DFT results

Task: estimate the PBEsol result for In4As3Sb (R3m) (-1.5% biaxial strain in the (0001) plane, other dimensions held).
Answer: lowest ω_opt(Γ) (< 0 if imaginary) 27.63 cm^-1

Task: estimate the PBEsol result for orthorhombic Mo3B4 (Immm).
Answer: lowest ω_opt(Γ) (< 0 if imaginary) 104.4 cm^-1

Task: estimate the r²SCAN result for monoclinic LaHS2 (P21/m) (-2% uniaxial strain parallel to [100]).
Answer: lowest ω_opt(Γ) (< 0 if imaginary) 69.98 cm^-1

Task: estimate the PBEsol result for hexagonal TiCuIn (P63/mmc).
Answer: lowest ω_opt(Γ) (< 0 if imaginary) 79.15 cm^-1

Q: What does rVV10 give for rhombohedral Sc2SeTe2 (R-3m)?
A: The lowest ω_opt(Γ) (< 0 if imaginary) is 51.27 cm^-1.

Q: What does PBEsol give for cubic CdRhNiIn (F-43m)?
A: The lowest ω_opt(Γ) (< 0 if imaginary) is 132.1 cm^-1.

Task: estimate the r²SCAN+D3(BJ)-ATM result for NaCa2TaO5 (Immm).
Answer: lowest ω_opt(Γ) (< 0 if imaginary) -101.4 cm^-1, average high-frequency dielectric constant 3.663 and directionally averaged long-wavelength refractive index 1.914

Q: What does PBEsol give for MgAlNS (P4/mmm)?
A: The lowest ω_opt(Γ) (< 0 if imaginary) is -280.5 cm^-1.

Q: What does PET-MAD-S 1.6 (machine-learned potential) give for rhombohedral ordered MgSe0.4Te0.6 (R3m)?
A: The lowest ω_opt(Γ) (< 0 if imaginary) is 29.10 cm^-1.

Task: estimate the r²SCAN+D3(BJ) result for triclinic YVS4 (P-1) (3 GPa).
Answer: lowest ω_opt(Γ) (< 0 if imaginary) 87.38 cm^-1

Task: estimate the GFN1-xTB (tight binding) result for tetragonal Ga4Al2P3As3 (P-4m2).
Answer: lowest ω_opt(Γ) (< 0 if imaginary) 50.43 cm^-1

Task: estimate the MACE-MPA-0 (machine-learned potential) result for orthorhombic ordered SrAuAs0.75P0.25 (Imm2) (-1.5% equibiaxial strain in (001)).
Answer: lowest ω_opt(Γ) (< 0 if imaginary) 20.57 cm^-1